B3LYP-D4/C-PCM with no outer waters predicts that [Mn(NH3)(H2O)5]³⁺ in aqueous solution (octahedral geometry, quintet state) has a bond length from Mn to ammonia of 1.978 Å, a shortest bond length from Mn to water of 1.962 Å and a longest bond length from Mn to water of 2.107 Å. B3LYP-D4/C-PCM with no outer waters gives [Mn(NH3)6]²⁺ dissolved in water (octahedral, spin multiplicity 6) a bond length from Mn to ammonia of 2.305 Å.